Simulation summary

At the HISS + transition-state theory with r2SCAN prefactors level, an O vacancy holding one H in amorphous In-Zn oxide (In:Zn = 5:1) (mean over sites) (remark: a learned potential made the glass; not checked against measurements; only 10 of 21 sites gave a value; in r2SCAN it would probably ionise first at most sites) shows a lg(k/s⁻¹) for the lowest-barrier H jump from metal to metal at 400 °C in charge state +1 of 1.0. According to HSE06 on r2SCAN geometries, an O atom (bonded to 3 Ga; 3.77 Å from the defect) at an O vacancy holding one H (charge -1; as H on metal; the missing O was bonded to 2 In and 1 Ga; nearest metals In at 1.9 Å, In at 1.9 Å, Ga at 1.9 Å, In at 3.3 Å and Ga at 3.5 Å) in amorphous In-Ga oxide (In:Ga = 1:2) (remark: such values missed their lab check; a learned potential made the glass; metals trap two of the electrons, and in HSE06 such forms are almost never as stable as charge +1) has a ¹⁷O NMR quadrupolar coupling parameter C_Q of 5.81 MHz. At the rev-vdW-DF2 level, the band of the bend of OH bonded to Hf and Si (mixed with the Si-O stretch of OH bonded to Si; bend of OH bonded to Si; the higher in wavenumber of 2 such; 2 modes per cell) at the reacting site before the step Hf-O-H* + HfCl4 → Hf-O-HfCl3* + HCl (earlier: HfCl4 binds at O-H and loses Cl as HCl, then H2O replaces the grafted group's Cl with OH, releasing HCl (three times)) on Q³ α-cristobalite SiO2(101) surface (4.9 SiOH nm⁻²) (simulation cell of 1.6 nm²) (remark: not checked against measurements) shows an out-of-plane IR intensity per cell of 27 km/mol. At the hybrid DFT (HSE06) level, Pt_Zr in monoclinic zirconium oxide [P21/c] (overall spin moment 1 μB when the defect charge is -1, 0 μB when it is -2, metastable arrangement when it is -2) (remark: one charge is never the lowest (negative U)) shows a ΔQ in the one-dimensional configuration coordinate diagram (-1/-2) of 2.84 amu^½ Å and a ΔR_max between charge states -1 and -2 of 0.40 Å. According to RPBE on r2SCAN geometries, one impact of a neutral 5 eV Cl atom on Si3N4 (amorphous, rearranged, with NH2 and NH) (impacting along the normal, in-plane distances 1.12 Å from N (4.2 Å below the top) and 0.41 Å from Si (5.2 Å below the top), at 0 K, when the force on the projectile peaks) (remark: not checked against measurements; one trajectory, not a mean; a learned potential made the glass) has an E_pot − E_pot(slab at rest, projectile at ∞) of 3.00 eV. According to HISS, carbon in place of silicon close to where SiO2 meets the polar surfaces of the 4H polytype of SiC (1.3 Å deep in a-SiO2 on C-face 4H-SiC (000-1), interface 2, 4 O neighbours) (remark: one site in one model; a metastable level in HSE06; includes a wider rearrangement of the stack; involves a charge that breaks a bond of the interface's own; the same calculation in HSE06 missed its lab check) has a (-1/-2) charge transition level above the VBM of 4H-SiC of 2.82 eV. According to r2SCAN+rVV10, a shorted capacitor of tetragonal (P4mm) PbTiO3 (001) on SrO-ended SrRuO3(001) and under Al(001) (17 cation planes thick, ending in TiO2, cubic perovskite SrRuO3 and fcc Al strained to fit the film, abrupt single-domain model, polarized away from the top interface, reached by spontaneous reversal from the opposite polarity, planes counted from the interface that the polarization points away from) (remark: not checked against measurements; an electrode reconstructed) has an out-of-plane polar cation–anion displacement in cation layer 13 of 0.30 Å, an out-of-plane polar cation–anion displacement in cation layer 14 of 0.39 Å, an out-of-plane polar cation–anion displacement in cation layer 15 of 0.28 Å, an out-of-plane polar cation–anion displacement in cation layer 16 of 0.34 Å and an out-of-plane polar cation–anion displacement in cation layer 17 of 0.21 Å. At the harmonic transition-state theory on optB88-vdW//rev-vdW-DF2 level, the reaction Rh(EtCp)(cod)* → Rh(cod)* + (EtCp)* on Rh(211) (cod: 1,5-cyclooctadiene) (remark: the same calculation in rev-vdW-DF2 missed its lab check on barriers; an adsorbate's ring lies on the surface, and has nearly left its metal; the barrier may be far too high, as the path may not begin at the reactant's lowest pose) shows a log10 of the forward rate coefficient in s⁻¹ at 200 °C of 8.6, a log10 of the forward rate coefficient in s⁻¹ at 300 °C of 9.4 and a log10 of the forward rate coefficient in s⁻¹ at 400 °C of 10.0. At the r2SCAN with half a core hole level, the O atom (of those within 4 Å) whose 1s level changes most at an O vacancy (charge 0) in amorphous indium gallium oxide with an atomic In:Ga ratio of 3:1 (remark: such values missed their lab check; a learned potential made the glass; some sites may ionize in a larger cell; some sites aren't minima in HSE06; some sites include a lasting rearrangement of the glass) shows an avg. O K-edge XAS ΔE_onset (10 sites bonded to 2 In + 1 Ga, ref. same atom without defect) of -0.37 eV, an avg. O K-edge XAS ΔE_onset (3 sites bonded to 2 In + 2 Ga, ref. same atom without defect) of -0.71 eV, an avg. O K-edge XAS ΔE_onset (3 sites bonded to 3 In + 1 Ga, ref. same atom without defect) of -0.23 eV, an O K-edge XAS onset shift versus the same atom in the defect-free cell, averaged over 5 sites with 4 In neighbours of -0.52 eV and an avg. O K-edge XAS ΔE_onset (3 sites bonded to 1 In + 2 Ga, ref. same atom without defect) of -0.21 eV. At the hybrid DFT (HSE06) level, the S_N–V_N pair in c-boron nitride (charge +1, spin 1/2, about Cs symmetry, nucleus: N with 4 B at 1.54 to 1.56 Å, 3.15 Å from the atom with the most spin, mean of 2 alike) (remark: a lower, rearranged state exists) shows a ¹⁴N principal hyperfine coupling constant (smallest in magnitude) of 8.66 MHz, an intermediate-magnitude principal value of the ¹⁴N hyperfine tensor of 8.74 MHz, a principal ¹⁴N hyperfine coupling constant of largest magnitude of 12.3 MHz and a core-polarization contribution to the ¹⁴N isotropic hyperfine coupling constant of -0.82 MHz. At the rev-vdW-DF2//r2SCAN+rVV10 level, acetic acid adsorbed on fluorinated rutile GeO2(110), with 5.6 terminal F and 5.6 bridging F per nm² (undissociated, 0.93 molecules/nm²) (remark: not checked against measurements; depends on the slab's thickness; at best metastable, as a reacted form is lower in r2SCAN+rVV10) shows a binding energy to the surface (negative if bound) of -0.42 eV. According to HSE06 on r2SCAN geometries, an O atom (bonded to 2 In and 1 Zn; 2.78 Å from the defect) at an O vacancy (charge 0; the missing O was bonded to 2 Ga and 1 Zn; nearest metals Ga at 1.5 Å, Ga at 1.7 Å, Zn at 2.1 Å, Ga at 3.2 Å and In at 3.5 Å) in amorphous multicomponent oxide with In, Ga and Zn cations in a mole ratio of 10:1:1 (remark: such values missed their lab check; a learned potential made the glass; it may ionize in a larger cell) has a ¹⁷O NMR quadrupolar coupling parameter C_Q of 3.42 MHz. According to ωB97M-V/SMD//B3LYP-D4, Si–Si bond cleavage in the silicon cluster model SiH2F-SiH3 by HF2⁻ in the presence of NH4⁺ in aqueous solution (associative reaction path, 1 M etchant as a preformed complex, 3 added explicit waters) (remark: this method missed its lab check) has an activation free energy at 25 °C (largest rise from the reactants or any earlier minimum) of 72.7 kJ/mol and a lg(k/s⁻¹) per bond from Eyring theory at 25 °C and c(preassociated etchant) = 1 mol/L of 0.1. At the harmonic transition-state theory on RPBE//rev-vdW-DF2 level, the reaction Al(C2H5)2I* → Al(C2H5)2* + I* on Al/Cu-terminated θ-CuAl2(101) (remark: no saddle was found on the path) shows a 300 °C reverse rate constant per site at unit coverages, log10(k/s⁻¹) of 13.1 and a common logarithm of the reaction probability per molecule striking the surface from the gas at 300 °C of -0.1. According to dielectric-dependent r2SCAN hybrid on r2SCAN geometries, Mg_Si at an a-type edge threading dislocation in carborundum [P63mc] (4H, Burgers vector b = 1/3⟨11-20⟩, dislocation line ∥ [0001], (1-100) glide plane, most stable core found, one defect every 10.1 Å along the dislocation) (remark: the same calculation in r2SCAN missed its lab check in Si; may not be converged with the cell's size; a better reconstructed core would probably bind less) has a defect–dislocation interaction energy at EF = Eg/2 above the VBM, attraction counted as positive, charge 0 at the core and -2 in bulk of 3.23 eV. According to HSE06 on r2SCAN geometries, an O atom (neighbours Ga at 1.93 Å (which has 3 O), In at 2.06 Å (5 O), In at 2.08 Å (4 O); 2.99 Å from the defect) at an O vacancy (charge 0; the missing O was bonded to 1 In, 1 Ga and 1 Zn; nearest metals Ga at 1.7 Å, Zn at 1.8 Å, Zn at 2.6 Å, In at 2.9 Å and Ga at 3.7 Å) in amorphous In-Ga-Zn oxide (In:Ga:Zn = 2:1:2) (remark: such values missed their lab check; a learned potential made the glass) has a ¹⁷O NMR quadrupolar coupling parameter C_Q of 5.69 MHz and an asymmetry parameter η of the electric field gradient tensor of 0.22. At the r2SCAN+rVV10 level, the etch step (*Si)2(*SiF)SiF + F2(g) → (*Si)(*SiF)SiF2 + *SiF (F2 breaking the Si-Si back bond; biaxially strained by -2%) on F-terminated Si(100)-(2×1) (one F per dimer atom) (in-plane cell area of 1.14 nm²) (remark: its k-points omit Γ, so the gap may be too wide) shows a highest occupied level of the slab relative to the vacuum level before reaction of -6.60 eV, an E_LUMO (slab, before reaction, vs. vacuum) of -5.20 eV, an E_HOMO of the reacted slab (E_vac = 0, any gas product removed) of -6.74 eV and a vacuum-referenced energy of the slab's lowest unoccupied state after reaction and desorption of any volatile product of -5.30 eV. At the PBEsol (partly with r2SCAN force constants) + T-matrix and Boltzmann transport level, Ce_Zn in wurtzite zinc(II) oxide (direction-averaged, q = +2, n_def = 1e20 cm⁻³, carrier-phonon scattering not included) (remark: the same calculation in r2SCAN missed its lab check on dopants that give free carriers; the defect's scattering is probably a little low) shows a lattice contribution to thermal conductivity at 300 K including boundary scattering with Lb = 20 nm of 7.75 W m-1 K-1, a lattice contribution to thermal conductivity at 300 K including boundary scattering with Lb = 100 nm of 12.3 W m-1 K-1 and a lattice contribution to thermal conductivity at 300 K including boundary scattering with Lb = 1000 nm of 16.6 W m-1 K-1. According to r2SCAN with semicore states, an O atom (bonded to 3 In and 1 Zn at 2.09 to 2.20 Å) in amorphous multicomponent oxide with In, Ga and Zn cations in a mole ratio of 5:1:6 (sample 7, generated by quenching, no defect introduced) (remark: such values missed their lab check; a learned potential made the glass) has a ¹⁷O NMR quadrupolar coupling parameter C_Q of -3.07 MHz. At the rev-vdW-DF2 level, outward diffusion of S at the Al/Co-terminated CoAl(110) surface (1.5 S atoms/nm², from its most stable site 2.15 to 4.3 Å deep to that on the surface) (remark: not checked against measurements; magnetic, but relaxed without spin; metastable, as a structure with a displaced host atom lies lower; the saddle leads to a state with a displaced host atom; not the effective barrier, as the route passes a lower minimum that would trap the atom) shows a transition-state energy relative to the initial state, excluding zero-point energy of 1.37 eV. According to DD-PBE0 on HSE06 geometries, Mn_Ge in germanium-I (at the measured lattice, charge -2, spin 5/2, about Td symmetry, nucleus: Ge with 4 Ge at 2.44 to 2.45 Å, 8.0 Å from the atom with the most spin, mean of 12 alike) has an integrated spin magnetization in the atom's Voronoi volume of 0.006 electrons. According to CCSD(T)//ωB97X-D3(BJ), the gas-phase ion-pair formation e⁻ + Ru(allyl)Br(CO) → Ru(allyl)Br⁻ + CO⁺ + e⁻ (remark: not checked against measurements; some of this molecule's thresholds have a large triples correction) has a 0 K thermochemical limit for the reaction of 14.22 eV. According to PBEsol ΔSCF on r2SCAN+rVV10 geometries, a Co atom (bonded to 7 C, and to Hf of the surface) of intact adsorbed CoCp(CO)2 on bare monoclinic HfO2(-111) (coverage 0.76 per nm²) (remark: not checked against measurements; less sure for a transition metal in a compound) has a core-level Co 2p3/2 binding-energy shift relative to Co bonded to 7 C in gaseous CoCp(CO)2 of -1.19 eV. According to r2SCAN with semicore states, an In atom (bonded to 6 O at 2.12 to 2.26 Å) in amorphous indium zinc oxide with an atomic In:Zn ratio of 2:1 (sample 3, generated by quenching, no defect introduced) (remark: such values missed their lab check, which had only other elements; a learned potential made the glass) has an indium-115 quadrupolar coupling C_Q of -58 MHz.